r²SCAN on r²SCAN+rVV10 geometries run on (101)-oriented α-cristobalite SiO2 with a single-silanol surface concentration of 4.9 × 10¹⁴ cm⁻², surface O atom (bonded to Si, and to Hf of the adsorbate; 0.4 Å below the adsorbate-free surface's top heavy atom) beside the adsorbed product of the step O-Hf(NEtMe)3* + H → O-Hf(NEtMe)2(NMeCHMe)* + H2 (earlier: Hf(NEtMe)4 binds at O-H and loses NEtMe as HNEtMe), surface concentration Γ = 0.61 nm⁻² (remark: the product may have lower forms) finished: Bader charge on O in the ground state = -1.49 e, Bader charge of O with the core hole (hole charge included) = -0.85 e